CsCaSbCl6 in P312, -0.5% biaxial strain in the (0001) plane; optB88-vdW; ΔE vs. the undeformed cell: 0.128 meV per atom; average in-plane normal stress (+ tensile, − compressive): -0.115 GPa
Mo₄Ru₅Al in No. 123, applied [100]–[001] shear of +1.5%; PET-MAD-S 1.6 (machine-learned potential); ΔE vs. the undeformed cell: 0.974 meV per atom; shearing stress (τ): 1.376 GPa
PbSi₅ in No. 42, uniaxially strained by -3% along [100]; SevenNet-0 (machine-learned potential) (remark: doubtful: it relaxed to a cell whose proportions differ from the given one's by over 8%); ΔE vs. the undeformed cell: 4.631 meV per atom; tension-positive uniaxial stress: -1.865 GPa
BaPb3 in R-3m, +1.6% biaxial strain in the (0001) plane; PET-OMat-S (machine-learned potential); ΔE vs. the undeformed cell: 2.761 meV per atom; average in-plane normal stress (+ tensile, − compressive): 0.749 GPa